First-principles data

formula & space group & expt. & theory & remark & result \\
\hline
monoclinic CoMnP$_2$O$_8$ & P2$_1$/m, monoclinic & - & r²SCAN+U shifted to the HSE06 gap & - & long-wavelength refractive index 2.00; ion-clamped dielectric constant 4.02; refractive index at 589 nm 2.20; optical birefringence (λ → ∞) 0.115; Δn at 589 nm 0.234; photon energy at which the direct absorption coefficient reaches 1 μm⁻¹ 2.23 eV \\
monoclinic PuKRb$_2$Cl$_6$ & P2$_1$/c, monoclinic & - & r²SCAN+U & - & Pu magnetic moment 4.71 μ_B \\
orthorhombic La$_2$OSe$_2$ & Cmc2$_1$, orthorhombic & - & r²SCAN+rVV10 & - & energy above the hull (EAH) 47 meV/atom; cohesive energy (E$_{coh}$) 6.19 eV atom⁻¹; calculated density 6.00 g/cm³ \\
cubic cesium potassium antimonide & Fm$\bar{3}$m, cubic & band gap 1.0 eV & r²SCAN+rVV10 & - & theoretical bandgap energy 1.71 eV \\
tetragonal AgIrSr$_2$N & P4/mmm, tetragonal & - & r2SCAN & - & CIE 1976 lightness 76; color coordinate a* 1; CIE b* 5; chroma in the CIE L*a*b* colour space 5 \\
rhombohedral Al$_2$Fe$_7$Y$_3$ & R$\bar{3}$m, rhombohedral & - & r2SCAN & - & ΔH$_f$ -0.13 eV atom⁻¹ \\
Ba7Zr(BO3)6 & R-3 & - & r2SCAN & - & E(VB) − E(VB−1) 0.00 eV \\
BiCo3O8 & P21 & - & HSE06 & - & theoretical smallest direct gap 2.09 eV; theoretical band gap including spin-orbit coupling 2.02 eV \\
monoclinic Ni$_5$Mn & Cm, monoclinic & - & r2SCAN & - & N_3d(E$_F$) of Mn in states/(eV·Mn atom) 0.22; N_3d(E$_F$) of Ni in states/(eV·Ni atom) 0.98 \\
tetragonal InPt$_6$Sc & P4/mmm, tetragonal & - & r2SCAN & - & DOS at the Fermi level (SOC included) 0.72 per eV per atom \\
tetragonal AlGaRh$_4$Ni$_2$ & P4/mmm, tetragonal & - & r2SCAN & - & electronic density of states at the Fermi level N(E$_F$) 0.84 per eV per atom \\
monoclinic TlGeAsTe$_3$ & P2$_1$/m, monoclinic & - & r²SCAN+rVV10 & - & main component V$_{zz}$ of the EFG tensor at As -4.06 ×10²¹ V/m²; asymmetry parameter of the electric field gradient at As 0.39; As quadrupolar coupling constant C$_Q$ (absolute value) 30.5 MHz; highest As NQR frequency 15.6 MHz \\
RuIrB2 & P-6m2 & - & r2SCAN & - & ε$_2$ at 0.5 eV excluding the intraband (Drude) term 7.7; ε$_2$ at 0.75 eV excluding the intraband (Drude) term 21; ε$_2$ at 1 eV excluding the intraband (Drude) term 16; ε$_2$ at 1.25 eV excluding the intraband (Drude) term 10; ε$_2$ at 1.5 eV excluding the intraband (Drude) term 10; ε$_2$ at 2 eV excluding the intraband (Drude) term 12 \\
hexagonal RhZr$_3$Sc$_3$Te$_2$ & P$\bar{6}$2m, hexagonal & - & r2SCAN & - & electronic density of states at the Fermi level N(E$_F$) 0.66 per eV per atom \\
Ir4ZnAl3 & R-3m & - & r2SCAN & - & N_5d(E$_F$) of Ir in states/(eV·Ir atom) 0.16; N_3d(E$_F$) of Zn in states/(eV·Zn atom) 0.012; N_3p(E$_F$) of Al in states/(eV·Al atom) 0.074 \\
rhombohedral Lu$_2$CaK$_7$B$_{15}$O$_{30}$ & R32, rhombohedral & - & r²SCAN shifted to the HSE06 gap & - & photon energy at which the direct absorption coefficient reaches 1 μm⁻¹ 6.99 eV; theoretical onset–gap separation (E$_{onset}$ − E$_{gap}$) 0.80 eV; photon energy at which the direct absorption coefficient reaches 10 μm⁻¹ 8.12 eV; α$_{direct}$ at λ = 589 nm 0.00 per μm; limiting efficiency of a 0.5-micrometre-thick solar cell based on the direct absorption spectrum 0.0 % \\
monoclinic V$_5$P$_6$O$_{22}$ & P2$_1$/c, monoclinic & - & HSE06 & - & theoretical spin-resolved band gap (one channel) 3.22 eV \\
trigonal InYPbCl$_6$ & P$\bar{3}$1c, trigonal & - & r²SCAN+rVV10 & - & Pb 6s orbital occupancy per atom 2.0; mean energy of the filled lead 6s states measured from the valence band edge -6.53 eV; Pb 6p orbital occupancy per atom 1.2; Y 4d orbital occupancy per atom 1.6; In 5s orbital occupancy per atom 2.0; mean energy of the filled indium 5s states measured from the valence band edge -1.70 eV \\
CaCu7O12 & Im-3 & - & r2SCAN & - & elastic modulus c$_{11}$ 299 GPa; elastic modulus c$_{12}$ 147 GPa; elastic modulus c$_{44}$ 79.1 GPa \\
orthorhombic Zr$_2$HfN & Cmc2$_1$, orthorhombic & - & r2SCAN & - & ħω_p (intraband, unscreened) 2.54 eV; minimum unscreened plasma energy over polarizations 1.61 eV; ħω of the lowest plasmon 15.33 eV; solar absorptance of an opaque sample 46 %; visible light transmittance of a 10 nm film 22 %; bandwidth of hyperbolic dispersion 0.00 eV \\
trigonal Ga$_2$Cs$_2$Sb$_2$O$_7$ & P$\bar{3}$m1, trigonal & - & r²SCAN shifted to the HSE06 gap & - & n(E ⊥ c) at 589 nm 1.85; n (E ∥ c, λ = 589 nm) 1.79 \\
CaMgGe2S6 & C2/c & - & r2SCAN & - & volume 22.7 A^3/atom \\
Mo2Pd3Pt & Pmm2 & - & r2SCAN & metallic, and in good metals electrons carry most of the heat & bulk modulus divided by modulus of rigidity 2.22; v$_l$ 5.56 km s⁻¹; shear wave velocity 2.95 km s⁻¹; average speed of sound 3.30 km s⁻¹; T$_{Debye}$ 400 K; minimum lattice thermal conductivity 1.1 W/m·K \\
monoclinic TiNiK$_2$Se$_4$ & C2/c, monoclinic & - & r²SCAN+rVV10 & - & net magnetic moment μ 0.00 μ_B/atom \\
orthorhombic PdCoTa & Cmcm, orthorhombic & - & r2SCAN & - & N_5d(E$_F$) of Ta in states/(eV·Ta atom) 0.52; N_3d(E$_F$) of Co in states/(eV·Co atom) 0.44; N_4d(E$_F$) of Pd in states/(eV·Pd atom) 0.16 \\
orthorhombic Y$_4$BCl$_6$ & Pbam, orthorhombic & - & r²SCAN+rVV10 & - & average QTAIM atomic volume of Y 15.2 Å3; average QTAIM atomic volume of B 24.9 Å3; average QTAIM atomic volume of Cl 31.4 Å3 \\
Ba2Ag2Ga3 & C2/m & - & r2SCAN & - & N_5d(E$_F$) of Ba in states/(eV·Ba atom) 0.70; N_4d(E$_F$) of Ag in states/(eV·Ag atom) 0.050; N_4s(E$_F$) of Ga in states/(eV·Ga atom) 0.051; N_4p(E$_F$) of Ga in states/(eV·Ga atom) 0.51 \\
monoclinic V$_2$NbS$_6$ & C2/m, monoclinic & - & r²SCAN+rVV10 & - & elastic modulus c$_{11}$ 44.8 GPa; elastic modulus c$_{12}$ 10.5 GPa; elastic modulus c$_{13}$ 38.7 GPa; elastic modulus c$_{22}$ 114 GPa; elastic modulus c$_{23}$ 12.9 GPa; elastic modulus c$_{33}$ 65.4 GPa \\
hexagonal tantalum & P6$_3$/mmc, hexagonal & - & r2SCAN & - & electronic density of states at the Fermi level N(E$_F$) 0.45 per eV per atom \\
orthorhombic palladium diselenide & Pnnm, orthorhombic & - & r2SCAN & - & electronic density of states at the Fermi level N(E$_F$) 0.58 per eV per atom \\
A-site-ordered perovskite strontium copper titanate & - & - & r²SCAN+U & - & volume 10.3 A^3/atom \\
monoclinic K$_{2}$SrUSe$_{4}$ & P2/m & - & r²SCAN+rVV10 & - & volume 30.8 A^3/atom \\